DFT results

## KGeSb in R-3m
AMSET without the carriers' screening of phonons (r2SCAN's bands fitted to HSE06's, with spin-orbit coupling) results
AMSET-calculated electron mobility μe at room temperature: 304 cm² V⁻¹ s⁻¹
n-type PF_max at room temperature calculated with AMSET: 38.9 μW/(cm K²)
AMSET-predicted Seebeck coefficient α at room temperature for 10¹⁹ cm⁻³ electron doping: -300 uV/K
peak n-type ZT at room temperature with an assumed lattice thermal conductivity: 0.75
AMSET-calculated n-type mobility at room temperature along the axis with the second-highest mobility: 396 cm² V⁻¹ s⁻¹
electron POP scattering rate at room temperature (undoped crystal): 19.9 per ps